dimerized Si(100)-(2×1) with one terminal Si-Cl bond per dimer atom, etch step (*Si)2(*SiCl)SiCl + Br2(g) → (*Si)2SiBrCl + *SiBrCl (Br2 breaking the Si-Si dimer bond), periodic slab with a lateral area of 1.18 nm²
functional: RPBE//r²SCAN+rVV10
remark: r2SCAN+rVV10 missed its lab check on barriers; a ligand bridges two atoms, which the equation doesn't show; a lower path may exist
backward barrier: 0.32 eV